DFT results

We ran DFT (r2SCAN) on a (100) slab of lead zirconium sulfide (Pb2ZrS4) (Pbam, no. 55) (remark: perhaps lowered by a distortion) and found that its surface energy is 0.24 J/m2. We ran DFT (r2SCAN) on the AuCu3-type USn3(110) surface and found that its surface energy is 0.73 J/m2. When intermetallic LaZnSn (P63/mmc, no. 194) is calculated with r2SCAN, from the optical spectrum, the plasma energy of the free electrons is 1.55 eV. We ran r2SCAN+U on beta-LaSc3(BO3)4 and found that its energy of formation is -3.38 eV/atom. We ran DFT (r2SCAN) on cubic perovskite SrSiO3 and found that its density is 5.55 g/cm³, its energy above competing phases is 284 meV/atom and its cohesive energy is 5.96 eV/atom. Experimentally, SrSiO3 (monoclinic, C2/c) has a density of 3.65 g/cm³. We ran DFT (PBEsol) on Zr2AlN MAX phase and found that its bulk modulus is 151 GPa. We ran DFT (r2SCAN) on Zn2Ge3O8 (P4332, no. 212) and found that its lattice thermal conductivity along a at 300 K by the Boltzmann equation in r2SCAN is 10.88 W/(m K), its lattice thermal conductivity along b at 300 K by the Boltzmann equation in r2SCAN is 10.88 W/(m K), its lattice thermal conductivity along c at 300 K by the Boltzmann equation in r2SCAN is 10.88 W/(m K), its free path beyond which half of the heat is carried at 300 K by the Boltzmann equation in r2SCAN is 145.8 nm, its mean lattice thermal conductivity with one isotope of each element at 300 K by the Boltzmann equation in r2SCAN is 11.01 W/(m K) and its share of the heat-carrying phonons' scattering that is by four-phonon collisions at 300 K by the Boltzmann equation in r2SCAN is 3.8 %. We ran MPB, on r2SCAN with the gap of HSE06 on HgTeO4 (C2/c, no. 15) and found that its shortest wavelength at which a waveguide's dispersion is anomalous is 719 nm. When intermetallic Li3Au13 (Amm2, no. 38) is calculated with anisotropic Eliashberg theory in r2SCAN, the superconducting temperature by anisotropic Eliashberg theory in r2SCAN is 0.0 K. We ran r2SCAN+rVV10 on the (100) surface of Ag2SnSe2S (Cmc21) and found that its surface energy is 0.25 J/m2. When rubidium telluride (Rb2Te3) (Pnma, no. 62) is calculated with Meep, on r2SCAN+rVV10 with the gap of HSE06, the wire-grid extinction ratio at 193 nm is 23.6 dB and the wire-grid transmittance at 193 nm is 28 %. We ran DFT (r2SCAN) on wurtzstannite Cu2HgGeS4 and found that its shear modulus is 29 GPa and its Young's modulus is 78 GPa.